B6P [Cmcm] was studied in HSE06, where its theoretical Eg equals 3.85 eV. Experimentally, B6P (rhombohedral, R-3m) has a band gap of 3.4 eV (298 K, indirect).
Within r2SCAN, trigonal Al2SiC2 [P3m1, trigonal] (spin-unpolarized) is found to have a theoretical Eg of 0.00 eV.
tetragonal WTaFeMnSr2Ba2O12 [P-4, tetragonal] was studied in HSE06, where its theoretical Eg equals 0.69 eV.
orthorhombic ZnBa2P2 [Ibam, orthorhombic] was studied in HSE06, where its theoretical Eg equals 1.26 eV.
hexagonal V3BN4 [P63mc, hexagonal] was studied in r2SCAN, where its theoretical Eg equals 0.00 eV.
Within HSE06, monoclinic MgLa2GeO6 [Cc, monoclinic] is found to have a theoretical Eg of 5.33 eV.
Within r2SCAN, monoclinic V2TiC3 [C2/m, monoclinic] is found to have a theoretical Eg of 0.00 eV.
Within r2SCAN, A-site-ordered spinel Cr4InCuS8 is found to have a theoretical Eg of 1.13 eV.
KrF2 [P21/c] was studied in r²SCAN+rVV10, where its theoretical Eg equals 3.57 eV.
Within HSE06, rhombohedral SnCa2I3 [R-3m, rhombohedral] is found to have a theoretical Eg of 1.25 eV.
Within r2SCAN, U3N5 [C2/c] is found to have a theoretical Eg of 0.21 eV.
monoclinic NiCu2O4 [C2/c, monoclinic] was studied in r²SCAN+U, where its theoretical Eg equals 0.58 eV.
Within r2SCAN, orthorhombic Sn3Ga2Sr [Pnma, orthorhombic] is found to have a theoretical Eg of 0.13 eV.
Within r2SCAN, tetragonal TiSrF6 [I4/m, tetragonal] is found to have a theoretical Eg of 5.49 eV.
Within r²SCAN+rVV10, AgHg2FeTe4 [I-42m] is found to have a theoretical Eg of 0.28 eV.
rhombohedral CrNb4Mg3C8 [R-3m, rhombohedral] was studied in PBEsol, where its theoretical Eg equals 0.00 eV.
Within GW (G0W0 from r²SCAN), orthorhombic AlO4N [Pnma, orthorhombic] is found to have a theoretical Eg of 7.12 eV.
Within r2SCAN, rhombohedral K2SiB6As [R-3m, rhombohedral] is found to have a theoretical Eg of 2.44 eV.
Within HSE06, tetragonal V3O4 [I41/amd, tetragonal] is found to have a theoretical Eg of 1.44 eV.
Within r2SCAN, triclinic Nb5N2 [P-1, triclinic] is found to have a theoretical Eg of 0.00 eV.
triclinic Fe2Ta3Si [P-1, triclinic] was studied in r2SCAN, where its theoretical Eg equals 0.00 eV.
Within r²SCAN+rVV10, monoclinic Ir2Ni2S5 [Cm, monoclinic] is found to have a theoretical Eg of 0.00 eV.
tetragonal GaZnMn2Ge2 [P4mm, tetragonal] was studied in r2SCAN, where its theoretical Eg equals 0.00 eV.
Within GW (G0W0 from HSE06), TlAgF4 [R-3m] is found to have a theoretical Eg of 3.24 eV.
orthorhombic Li2GeIrO6 [Pnn2, orthorhombic] was studied in HSE06, where its theoretical Eg equals 1.92 eV.
Within r²SCAN+rVV10, monoclinic Au2SbSe3 [C2/m, monoclinic] (spin-unpolarized) is found to have a theoretical Eg of 0.00 eV.
Within r2SCAN, tetragonal CuMnLaGe2 [I-4m2, tetragonal] is found to have a theoretical Eg of 0.00 eV.
monoclinic ScNaGe2S6 [C2/c, monoclinic] was studied in HSE06, where its theoretical Eg equals 2.56 eV.
PbF2 [P41212] was studied in G0W0 with spin-orbit coupling, where its theoretical Eg equals 6.51 eV. As measured, PbF2 (phase not stated) has a band gap of 5.8 eV (300 K).
Within r2SCAN, triclinic Pd5Ni3Se2 [P1, triclinic] is found to have a theoretical Eg of 0.00 eV.
Within r²SCAN+U+rVV10, triclinic W2TiO7 [P-1, triclinic] is found to have a theoretical Eg of 0.82 eV.
Within r²SCAN+rVV10, monoclinic SnAuF3 [P21, monoclinic] is found to have a theoretical Eg of 0.00 eV.